Formula, Space group, Case, Method, Result, experiment
CrCo3, Pm-3m, -, PET-OMat-S (machine-learned potential), mean atomic volume 10.7 Å³/atom, -
intermetallic TaNb8, "I4/mmm, no. 139", "(100)-oriented surface, 19.6 Å thick layer", DFT-r2SCAN, "near-Fermi-level density of states (DOS, window half-width ≈ 0.2 eV) 1.190 states/eV per atom", -
Cs2AgPbBr5Cl, "I4mm, no. 107", -, DFT-HSE06, "near-Fermi-level density of states (DOS, window half-width ≈ 0.4 eV) 0.132 states/eV per atom; ΔE_mix vs. I4/m Cs2AgPbCl6 and I4/m Cs2AgPbBr6 1.993 meV per atom", -
Zn2NH, "Fddd, no. 70", -, DFT-HSE06, mean atomic volume 10.4 Å³/atom, -
Bi3AsSe3, P21/m, -, MACE-MPA-0+D3(BJ) (machine-learned potential), ΔHf -0.27 eV/atom, -
In2S3 (indium sulfide), "Cm, no. 8", "neutral sulfur-site vacancy (2-fold site), simulation box of 35 atoms", DD-PBE0, theoretical maximum gap around the Fermi energy 2.652 eV; theoretical energy separation between the highest filled and lowest empty states 2.652 eV, undoped In2S3 (I41/amd): band gap 2.1 eV
Pt9Zn2In, P4/mmm, "neutral Zn vacancy, 24-atom cell, from the pure elements", DFT-PBEsol, defect formation energy 2.38 eV, -
Ba2UMnO6 (barium uranium manganese oxide), "Fm-3m, no. 225", -, AM05+U, largest local spin magnetic moment μ_spin 4.506 μB, -